First-principles data

1. W₂ScYN₆ (C2/c, monoclinic), hole carriers: r²SCAN + spin-orbit coupling Seebeck coefficient at 600 K and a carrier concentration of 1e+18 cm⁻³ 662 μV/K, Seebeck coefficient at 600 K and a carrier concentration of 1e+19 cm⁻³ 464 μV/K, Seebeck coefficient at 600 K and a carrier concentration of 1e+20 cm⁻³ 272 μV/K, Seebeck coefficient at 600 K and a carrier concentration of 1e+21 cm⁻³ 114 μV/K
2. SrGa2Se2S2 (Cccm), holes: HSE06 + spin-orbit coupling Seebeck coefficient at 600 K and a carrier concentration of 1e+18 cm⁻³ 644 μV/K, Seebeck coefficient at 600 K and a carrier concentration of 1e+19 cm⁻³ 446 μV/K, Seebeck coefficient at 600 K and a carrier concentration of 1e+20 cm⁻³ 252 μV/K, Seebeck coefficient at 600 K and a carrier concentration of 1e+21 cm⁻³ 89 μV/K